gas-phase dissociative electron attachment e⁻ + BMe2(NCO) → BMe2⁻ + NCO / CCSD(T)//ωB97X-D3(BJ) (remark: not checked against measurements) / thermochemical reaction threshold ΔE(0 K) 5.70 eV
gas-phase dissociative electron attachment e⁻ + Zn(iPr) → Zn + iPr⁻ / B2GP-PLYP-D3(BJ)//ωB97X-D3(BJ) (remark: not checked against measurements) / thermochemical reaction threshold ΔE(0 K) 0.65 eV
reaction RhF(CO)2(g) + e⁻ → RhF(CO)(g) + CO⁺(g) + 2e⁻ / ωB97M-V//ωB97X-D3(BJ) (remark: not checked against measurements; a ground state's spin is unsure) / thermochemical reaction threshold ΔE(0 K) 15.86 eV
gas-phase dissociative electron attachment e⁻ + Se(SiMe3)Cl → SeCl⁻ + SiMe3 / PBE0-D3(BJ)//ωB97X-D3(BJ) (remark: not checked against measurements) / thermochemical reaction threshold ΔE(0 K) 0.96 eV
electron-induced heterolytic cleavage MoOS2 → MoOS⁺ + S⁻ in the gas phase / B2GP-PLYP-D3(BJ)//ωB97X-D3(BJ) (remark: not checked against measurements) / thermochemical reaction threshold ΔE(0 K) 10.65 eV
gas-phase dissociative ionization e⁻ + IrCp(CO)(SMe2) → IrCp(CO) + Me2S⁺ + 2 e⁻ / ωB97M-V//ωB97X-D3(BJ) (remark: not checked against measurements; a ground state's spin is unsure) / thermochemical reaction threshold ΔE(0 K) 10.67 eV
the gas-phase ion-pair formation e⁻ + Ga(allyl)Me2 → Ga(allyl)Me⁺ + CH3⁻ + e⁻ / CCSD(T)//ωB97X-D3(BJ) (remark: not checked against measurements) / thermochemical reaction threshold ΔE(0 K) 9.11 eV
electron-induced heterolytic cleavage HfCl2(NH3) → HfCl(NH3)⁺ + Cl⁻ in the gas phase / ωB97M-V//ωB97X-D3(BJ) (remark: not checked against measurements; spin-contaminated) / thermochemical reaction threshold ΔE(0 K) 7.17 eV
gas-phase ion-pair formation e⁻ + MgH(NEtMe) → MgH⁻ + NEtMe⁺ (rearranged) + e⁻ / r2SCAN-D4//ωB97X-D3(BJ) (remark: not checked against measurements) / thermochemical reaction threshold ΔE(0 K) 7.36 eV
the gas-phase dissociative ionization e⁻ + BBr3(CO) → BBr3⁺ + CO + 2 e⁻ / B2GP-PLYP-D3(BJ)//ωB97X-D3(BJ) (remark: not checked against measurements) / thermochemical reaction threshold ΔE(0 K) 10.39 eV
dissociative ionization of gaseous CaH by electron impact to give Ca + H⁺ + 2 e⁻ / B2GP-PLYP-D3(BJ)//ωB97X-D3(BJ) (remark: not checked against measurements) / thermochemical reaction threshold ΔE(0 K) 15.13 eV
gas-phase dissociative electron attachment e⁻ + Ta(NtBu)(OH) → Ta(NtBu)⁻ + OH / ωB97M-V//ωB97X-D3(BJ) (remark: not checked against measurements; spin-contaminated) / thermochemical reaction threshold ΔE(0 K) 4.71 eV
dissociative electron capture by gaseous AsH(SiH3) to give As(SiH3) + H⁻ / B2GP-PLYP-D3(BJ)//ωB97X-D3(BJ) (remark: not checked against measurements) / thermochemical reaction threshold ΔE(0 K) 2.33 eV
gas-phase dissociative electron attachment e⁻ + HfCl4(OMe2) → HfCl3(OMe2)⁻ + Cl / B2GP-PLYP-D3(BJ)//ωB97X-D3(BJ) (remark: not checked against measurements) / thermochemical reaction threshold ΔE(0 K) 4.38 eV
the gas-phase dissociative ionization e⁻ + ZnEt(vinyl) → ZnEt⁺ + C2H3 + 2 e⁻ / B2GP-PLYP-D3(BJ)//ωB97X-D3(BJ) (remark: not checked against measurements) / thermochemical reaction threshold ΔE(0 K) 10.31 eV
gas-phase reaction e + IrOBr → IrO + Br⁺ + 2e / r2SCAN-D4//ωB97X-D3(BJ) (remark: not checked against measurements; a ground state's spin is unsure) / thermochemical reaction threshold ΔE(0 K) 15.58 eV
gas-phase dissociative ionization e⁻ + MgH(OiPr) → MgH⁺ + OiPr + 2 e⁻ / ωB97M-V//ωB97X-D3(BJ) (remark: not checked against measurements) / thermochemical reaction threshold ΔE(0 K) 11.09 eV
SH⁻ formation from gaseous AsH2(SH) by electron-induced ion-pair dissociation, leaving AsH2⁺ / ωB97M-V//ωB97X-D3(BJ) (remark: not checked against measurements) / thermochemical reaction threshold ΔE(0 K) 9.58 eV
Cl-loss channel forming SiHFBr⁻ in DEA to gaseous SiHFClBr / B2GP-PLYP-D3(BJ)//ωB97X-D3(BJ) (remark: not checked against measurements) / thermochemical reaction threshold ΔE(0 K) 2.63 eV
electron attachment to an isolated Sc(NH2)2 molecule with dissociation into neutral Sc(NH2) and the NH2⁻ anion / PBE0-D3(BJ)//ωB97X-D3(BJ) (remark: not checked against measurements) / thermochemical reaction threshold ΔE(0 K) 3.38 eV
the gas-phase ion-pair formation e⁻ + SiFBrI → SiFBr⁺ + I⁻ + e⁻ / B2GP-PLYP-D3(BJ)//ωB97X-D3(BJ) (remark: not checked against measurements) / thermochemical reaction threshold ΔE(0 K) 8.21 eV
the gas-phase dissociative electron attachment e⁻ + HfCl2(OMe)2 → HfCl(OMe)2⁻ + Cl / r2SCAN-D4//ωB97X-D3(BJ) (remark: not checked against measurements) / thermochemical reaction threshold ΔE(0 K) 4.86 eV
dissociative ionization of gaseous SeI by electron impact to give Se + I⁺ + 2 e⁻ / PBE0-D3(BJ)//ωB97X-D3(BJ) (remark: not checked against measurements) / thermochemical reaction threshold ΔE(0 K) 12.49 eV
gas-phase dissociative electron attachment e⁻ + CNMe → CH2NC⁻ + H, parent molecule: methyl isocyanide / PBE0-D3(BJ)//ωB97X-D3(BJ) (remark: not checked against measurements) / thermochemical reaction threshold ΔE(0 K) 2.88 eV
dissociative electron capture by gaseous C2F3 to give CF2C + F⁻, parent molecule: trifluorovinyl radical / PBE0-D3(BJ)//ωB97X-D3(BJ) (remark: not checked against measurements) / thermochemical reaction threshold ΔE(0 K) 1.56 eV
gas-phase reaction e + MoO2Cl(OH) → MoO2(OH) + Cl⁺ + 2e / B2GP-PLYP-D3(BJ)//ωB97X-D3(BJ) (remark: not checked against measurements) / thermochemical reaction threshold ΔE(0 K) 17.29 eV
gas-phase dissociative ionization e⁻ + HfCl3(OMe) → HfCl3⁺ + OCH3 + 2 e⁻ / B2GP-PLYP-D3(BJ)//ωB97X-D3(BJ) (remark: not checked against measurements) / thermochemical reaction threshold ΔE(0 K) 13.23 eV
gas-phase dissociative electron attachment e⁻ + MnMe(CO)3 → Mn(CO)3⁻ + CH3 / r2SCAN-D4//ωB97X-D3(BJ) (remark: not checked against measurements; the double hybrid and the other functionals disagree; a ground state's spin is unsure) / thermochemical reaction threshold ΔE(0 K) 0.47 eV
gas-phase dissociative electron attachment e⁻ + (CH2SiH2)2 → C2H7Si2 (SMILES [CH]1[SiH2]C[SiH2]1) + H⁻, parent molecule: 1,3-disilacyclobutane / PBE0-D3(BJ)//ωB97X-D3(BJ) (remark: not checked against measurements) / thermochemical reaction threshold ΔE(0 K) 3.47 eV
electron-induced heterolytic cleavage WO2F → WOF⁺ + O⁻ in the gas phase / r2SCAN-D4//ωB97X-D3(BJ) (remark: not checked against measurements) / thermochemical reaction threshold ΔE(0 K) 14.61 eV
the gas-phase dissociative ionization e⁻ + MgCl(OiPr) → Mg(OiPr)⁺ (rearranged) + Cl + 2 e⁻ / r2SCAN-D4//ωB97X-D3(BJ) (remark: not checked against measurements) / thermochemical reaction threshold ΔE(0 K) 11.85 eV
electron-impact polar dissociation of Nb(SH) gas to SH⁻ + Nb⁺ / ωB97M-V//ωB97X-D3(BJ) (remark: not checked against measurements; an atom's spin-orbit lowering may be too small) / thermochemical reaction threshold ΔE(0 K) 7.84 eV